Formula, Symmetry, Method, Result
CdPbSSe, "I-4m2, no. 119", DFT-PBEsol, highest zone-centre vibration of the computed cell 199.5 cm⁻¹
CsRbSnI6, F-43m, BLYP, highest zone-centre vibration of the computed cell 135.3 cm⁻¹
CaMg3F8, Pm-3m, MACE-MPA-0 (machine-learned potential), highest zone-centre vibration of the computed cell 465.3 cm⁻¹
MoWO6, P4mm, DFT-PBEsol, highest zone-centre vibration of the computed cell 1015 cm⁻¹
Ga4As3P, "P-43m, no. 215", GFN1-xTB (tight binding), highest zone-centre vibration of the computed cell 289.3 cm⁻¹; energy of mixing from GaAs and GaP in the F-43m structure -14.63 meV/atom
CaBe2As2, C2/m, DFT-PBE, highest zone-centre vibration of the computed cell 492.2 cm⁻¹
GaTe, "I4/mcm, no. 140", MACE-MPA-0 (machine-learned potential), highest zone-centre vibration of the computed cell 214.2 cm⁻¹
SiGe2, "C2221, no. 20", DFT-PBEsol, highest zone-centre vibration of the computed cell 401.4 cm⁻¹; energy of mixing from Ge and Si in the P43212 structure 22.32 meV/atom
Sn4SeS3, "Pm-3m, no. 221", PET-MAD-S 1.6 (machine-learned potential), highest zone-centre vibration of the computed cell 99.38 cm⁻¹
Na2Li2Ba3SrH12, "P-4m2, no. 115", SevenNet-l3i5 (machine-learned potential), highest zone-centre vibration of the computed cell 1171 cm⁻¹; energy of mixing from NaLiBa2H6 and NaLiSr2H6 in the Fm-3m structure 2.524 meV/atom
ScInGaAlN4, P2/m, MACE-MPA-0 (machine-learned potential), highest zone-centre vibration of the computed cell 589.3 cm⁻¹; energy of mixing from ScIn2AlN4 and ScGa2AlN4 in the P2/m structure -10.36 meV/atom
In2BrCl, "Pm, no. 6", DFT-PBE, highest zone-centre vibration of the computed cell 121.7 cm⁻¹
Sr4Hf2ZrSnO12, "P2/m, no. 10", MACE-MPA-0 (machine-learned potential), highest zone-centre vibration of the computed cell 762.5 cm⁻¹; energy of mixing from Sr2HfZrO6 and Sr2HfSnO6 in the Pmna structure -3.814 meV/atom
hawleyite (CdS), -, PET-OMAD-S+D3(BJ) (machine-learned potential), highest zone-centre vibration of the computed cell 304.8 cm⁻¹
SrPbHfTiO6, Pmmm, SevenNet-0+D3(BJ) (machine-learned potential), highest zone-centre vibration of the computed cell 807.3 cm⁻¹
Ag2Mg3Zn, "P63/mmc, no. 194", PET-OMAD-S (machine-learned potential), highest zone-centre vibration of the computed cell 414.4 cm⁻¹
ScTi3N4, "Pm-3m, no. 221", DFT-PBE, highest zone-centre vibration of the computed cell 617.1 cm⁻¹; energy of mixing from ScN and TiN in the Fm-3m structure 30.87 meV/atom
B2NAs, "P3m1, no. 156", MACE-MPA-0 (machine-learned potential), highest zone-centre vibration of the computed cell 851.5 cm⁻¹
Sr2Ca2AsPBr2, "I4/mmm, no. 139", DFT-PBEsol, highest zone-centre vibration of the computed cell 237.5 cm⁻¹; energy of mixing from SrCaAsBr and SrCaPBr in the P4/mmm structure -0.125 meV/atom
Ba3SrSc2Nb2O12, P4mm, MACE-MPA-0 (machine-learned potential), highest zone-centre vibration of the computed cell 780.1 cm⁻¹
Cu4I3Cl, P-43m, DFT-PBEsol, highest zone-centre vibration of the computed cell 194.7 cm⁻¹; energy of mixing from CuI and CuCl in the F-43m structure 21.50 meV/atom
Cd4SeS3, "P-43m, no. 215", DFT-PBEsol, highest zone-centre vibration of the computed cell 276.1 cm⁻¹; energy of mixing from CdS and CdSe in the F-43m structure 4.479 meV/atom
ZrSe2, "P21/c, no. 14", GFN1-xTB (tight binding), highest zone-centre vibration of the computed cell 235.6 cm⁻¹
HfZrP2I2, "Pm, no. 6", PBE+D3(BJ), highest zone-centre vibration of the computed cell 327.9 cm⁻¹; energy of mixing from ZrPI and HfPI in the P3m1 structure 0.271 meV/atom
InSn3, "Fm-3m, no. 225", PBE+D3, highest zone-centre vibration of the computed cell 81.57 cm⁻¹
Pb3ZrTiSnO9, "Pm, no. 6", MACE-MPA-0 (machine-learned potential), highest zone-centre vibration of the computed cell 792.0 cm⁻¹; energy of mixing from Pb3ZrTi2O9 and Pb3ZrSn2O9 in the Pm structure 1.135 meV/atom
SrCaHgSn, "I-4m2, no. 119", DFT-PBE, highest zone-centre vibration of the computed cell 158.8 cm⁻¹; energy of mixing from Sr2HgSn and Ca2HgSn in the Fm-3m structure 8.762 meV/atom
AlIn2GaO6, "R3, no. 146", DFT-PBEsol, highest zone-centre vibration of the computed cell 645.8 cm⁻¹; energy of mixing from In3GaO6 and Al3GaO6 in the R3 structure 46.66 meV/atom
Al3GaP4, P-43m, PET-OMat-S (machine-learned potential), highest zone-centre vibration of the computed cell 426.4 cm⁻¹; energy of mixing from AlP and GaP in the F-43m structure 1.003 meV/atom
CaZn5B2N6, I4/mmm, MACE-MPA-0 (machine-learned potential), highest zone-centre vibration of the computed cell 1706 cm⁻¹
TiSi2O6, "C2, no. 5", rigid-ion Morse (force field), highest zone-centre vibration of the computed cell 1034 cm⁻¹; energy of mixing from SiO2 and TiO2 in the P3121 structure 15.05 meV/atom
BeBr2, Ibam, PBE+D3(BJ), highest zone-centre vibration of the computed cell 590.3 cm⁻¹